Formula  System  Method  E_ZPE [eV]  Lowest harmonic wavenumber ν̃_min [cm⁻¹]  Highest harmonic frequency [cm⁻¹]
gaseous SnMeI⁻  doublet, anion of: iodo(methyl)tin  ωB97X-D3(BJ)  0.961  116  3126